DFT results

crystal & symmetry & case & theory & remark & result \\
\hline
tetragonal BaZn$_2$Sb$_2$ & I4/mmm & $\mathrm{Te_{Sb}}$, 1 of 10 replaced & r2SCAN+SOC & doubtful: it includes the strain energy of another functional's geometry & ΔE$_{sub}$ -0.3 eV \\
monoclinic ordered W$_{0.75}$Mo$_{0.25}$S$_{0.75}$Se$_{1.25}$ & Pm & - & HISS & - & theoretical largest gap near E$_F$ 1.446 eV; theoretical electronic gap between occupied and empty levels 1.446 eV \\
trigonal ordered Mg$_{0.125}$Cd$_{0.5}$Zn$_{0.375}$S & P3m1 & - & PBEsol & - & theoretical largest gap near E$_F$ 1.235 eV; theoretical electronic gap between occupied and empty levels 1.235 eV \\
Mg4Zr5 & I4/mmm & - & WC & - & electronic density of states near the Fermi level (within about 0.4 eV) 1.047 states/eV per atom \\